First-principles data

We ran r2SCAN+U on Rb2Ni(SO4)2·6H2O (space group P21/c) and found that its nearest neighbours (H–O) is 0.98 Å, its nearest neighbours (S–O) is 1.48 Å, its nearest neighbours (Ni–O) is 2.03 Å and its nearest neighbours (Rb–O) is 2.86 Å. When Mn$_2$C$_3$O$_9$ (space group P1, no. 1) is calculated with r2SCAN+U, the elastic constant (C11) is 70.0 GPa, the elastic constant (C12) is 37.5 GPa, the elastic constant (C13) is 25.0 GPa, the elastic constant (C22) is 50.9 GPa, the elastic constant (C23) is 21.9 GPa and the elastic constant (C33) is 54.1 GPa. When ZnCo$_2$ (space group C2/m, no. 12) is calculated with r2SCAN+SOC, the spin magnetisation is 1.12 T. We ran r2SCAN+rVV10 on Cs2Rb2CdSb2 (space group R-3m) and found that its electrons per atom (filled shells, Cs 5p) is 6.0, its band centre from the valence band top (filled shells, Cs 5p) is -9.45 eV, its electrons per atom (filled shells, Rb 4p) is 6.0, its band centre from the valence band top (filled shells, Rb 4p) is -12.13 eV, its electrons per atom (filled shells, Cd 4d) is 10 and its band centre from the valence band top (filled shells, Cd 4d) is -8.66 eV. We ran r2SCAN+U on V$_3$MgO$_7$ (space group Pnma, no. 62) and found that its mean Bader basin volume (Mg) is 5.1 Å³, its mean Bader basin volume (V) is 8.0 Å³ and its mean Bader basin volume (O) is 14.7 Å³. When Au$_5$Cu$_2$La$_4$ (space group P2/m, no. 10) is calculated with DFT-r2SCAN, the elastic constant (C11) is 91.3 GPa, the elastic constant (C12) is 60.7 GPa, the elastic constant (C13) is 72.3 GPa, the elastic constant (C22) is 96.4 GPa, the elastic constant (C23) is 65.6 GPa and the elastic constant (C33) is 88.8 GPa. We ran r2SCAN+rVV10 shifted to the HSE06 gap on CdZnSe2 (space group Cm) and found that its refractive index at 589 nm (along b) is 2.73, its refractive index at 589 nm (along a) is 2.76 and its refractive index at 589 nm (perpendicular to the ab plane) is 2.79. When Zn$_8$Ag$_2$Cu (space group C2/m, no. 12) is calculated with DFT-r2SCAN, the resistivity times mean free path along worst axis is 12.1 ×10⁻¹⁶ Ω m². When Al$_5$Ir$_4$Co (space group P4/mmm, no. 123) is calculated with DFT-r2SCAN, the states at Fermi level with spin-orbit coupling is 0.16 per eV per atom and the cohesive energy with spin-orbit coupling is 5.74 eV/atom. We ran DFT-r2SCAN on HfTa3Ni2 (space group Fmm2) and found that its nearest neighbours (Ni–Ni) is 2.45 Å, its nearest neighbours (Ta–Ni) is 2.64 Å and its nearest neighbours (Hf–Ni) is 2.65 Å. When SnCs$_2$Ge$_3$O$_9$ (space group P6$_3$/m, no. 176) is calculated with DFT-r2SCAN, the hole mass (in the ab plane) is 6.7 m_e and the hole mass (along c) is 2.2 m_e. We ran r2SCAN+U on Al$_2$FeO$_4$ (space group P1, no. 1) and found that its magnetic moment is 0.0 μB/atom. When (C$_4$H$_6$O$_2$N$_2$)(C$_4$H$_4$O$_4$) (space group P$\bar{1}$, no. 2) is calculated with r2SCAN+rVV10, the electron mass (at 21° from a) is 1.1 m_e, the electron mass (at 10° from the normal to the ac plane) is 3.4 m_e and the electron mass (at 18° from c) is 4.8 m_e. We ran r2SCAN+SOC on AlLaBaSe$_4$ (space group P2$_1$/m, no. 11) and found that its valence spin splitting is 0.00 meV, its valence spin splitting coefficient α is 0.00 eV Å, its conduction spin splitting is 0.00 meV and its conduction spin splitting coefficient α is 0.00 eV Å. When In$_2$CeCsCl$_6$ (space group R3, no. 146) is calculated with r2SCAN+U, the distance to the next valence band of its spin is 0.55 eV and the distance to the valence top of the other spin is 0.55 eV. We ran DFT-r2SCAN on SnCd$_2$Rb$_3$F$_9$ (space group P$\bar{3}$m1, no. 164) and found that its calculated band gap is 2.5 eV. We ran DFT-r2SCAN on Zn$_5$RuHf$_6$ (space group Cmmm, no. 65) and found that its interband ε2 (0.5 eV) is 45, its interband ε2 (0.75 eV) is 39, its interband ε2 (1 eV) is 42, its interband ε2 (1.25 eV) is 37, its interband ε2 (1.5 eV) is 32 and its interband ε2 (2 eV) is 26. When Rb3ScSb2Te6 (space group C2/m) is calculated with r2SCAN+rVV10, the quadrupole coupling size (Sb) is 9.91 MHz and the highest NQR line (Sb) is 2.97 MHz. When Ti5TaRh4 (space group P4/mmm) is calculated with DFT-r2SCAN, the field gradient Vzz (Ta) is 28.1 ×10²¹ V/m², the field gradient's asymmetry (Ta) is 0.00, the quadrupole coupling size (Ta) is 2151 MHz and the highest NQR line (Ta) is 461 MHz. We ran r2SCAN shifted to the HSE06 gap+SOC on Al$_2$TlKBr$_8$ (space group R$\bar{3}$, no. 148) and found that its refractive index at 589 nm (across c) is 1.83 and its refractive index at 589 nm (along c) is 1.84. When AlAuY (space group P$\bar{6}$2m, no. 189) is calculated with DFT-r2SCAN, the calculated band gap with spin-orbit coupling is 0.00 eV. When Pr2AuP3 (space group Pnma) is calculated with DFT-r2SCAN, the mean interband ε2 from 800 to 2500 nm is 14. When CoNiTe$_4$ (space group P2/m, no. 10) is calculated with r2SCAN+rVV10, the field gradient Vzz (Ni) is 1.04 ×10²¹ V/m², the field gradient's asymmetry (Ni) is 0.37, the quadrupole coupling size (Ni) is 4.08 MHz, the highest NQR line (Ni) is 2.08 MHz, the field gradient Vzz (Co) is 2.24 ×10²¹ V/m² and the field gradient's asymmetry (Co) is 0.17. We ran DFT-r2SCAN on SrBa$_2$Si$_6$O$_{12}$N$_2$ (space group P$\bar{3}$, no. 147) and found that its r2SCAN gap without the coupling is 5.31 eV. When Sc$_4$Se$_2$S (space group Cmmm, no. 65) is calculated with DFT-r2SCAN, the nearest neighbours (Sc–S) is 2.56 Å and the nearest neighbours (Sc–Se) is 2.64 Å. We ran DFT-r2SCAN on β-CaB$_4$O$_7$ and found that its mean Bader charge (Ca) is 1.69 e, its mean Bader charge (B) is 2.44 e and its mean Bader charge (O) is -1.63 e. We ran r2SCAN+rVV10 on the 119Sn Mössbauer spectrum of SnCd$_2$GeAs$_4$ (space group I$\bar{4}$, no. 82) and found that its isomer shift against CaSnO3 or SnO2 (Sn) is 1.81 mm/s, its quadrupole splitting (Sn) is 0.02 mm/s, its field gradient Vzz (Sn) is -0.23 ×10²¹ V/m² and its field gradient's asymmetry (Sn) is 0.00. When Ga$_{13}$Ta$_5$ (space group Cmmm, no. 65) is calculated with DFT-r2SCAN, the electrons per atom (filled shells, Ta 5d) is 4.3, the band centre from the Fermi level (filled shells, Ta 5d) is -2.50 eV, the electrons per atom (filled shells, Ga 4s) is 1.0, the band centre from the Fermi level (filled shells, Ga 4s) is -6.94 eV, the electrons per atom (filled shells, Ga 4p) is 2.1 and the band centre from the Fermi level (filled shells, Ga 4p) is -4.25 eV. We ran r2SCAN+U on UAg$_3$I$_2$Cl$_6$ (space group C2/m, no. 12) and found that its effective density of valence states at 300 K is 4.7e+19 per cm³, its distance to the next valence band of its spin is 0.10 eV and its distance to the valence top of the other spin is 0.01 eV. We ran DFT-r2SCAN on Rh$_2$YCa (space group Fm$\bar{3}$m, no. 225) and found that its states at the Fermi level per eV per atom of its element (Ca 3d) is 0.19, its states at the Fermi level per eV per atom of its element (Y 4d) is 0.33 and its states at the Fermi level per eV per atom of its element (Rh 4d) is 0.21. We ran DFT-r2SCAN on Zn$_3$Y$_3$Ge (space group Imm2, no. 44) and found that its calculated band gap is 0.0 eV. When PbAu$_2$Sr$_2$ (space group Cmmm, no. 65) is calculated with DFT-r2SCAN, the states at Fermi level with spin-orbit coupling is 0.46 per eV per atom.